{"compound": "gaseous SFCl", "system": "name: chlorofluorosulfur", "method": "ωB97X-D3(BJ)", "d(S–F) [Å]": 1.607, "d(S–Cl) [Å]": 1.993, "bond angle ∠(Cl–S–F) [degrees]": 101}
{"compound": "gaseous SF6", "method": "PBE0-D3(BJ)", "r(S-F) between the central atom and the ligand [Å]": 1.566, "IAO atomic charge at the S centre [e]": 2.75, "q(S) of the central atom from Bader analysis [e]": 4.13}
{"compound": "gaseous FSO3H⁺", "system": "doublet, cation of: fluorosulfonic acid", "method": "ωB97X-D3(BJ)", "d(S–F) [Å]": 1.489, "minimum S-O bond length [Å]": 1.444, "longest S–O bond distance [Å]": 1.507, "d(O-H) [Å]": 0.983}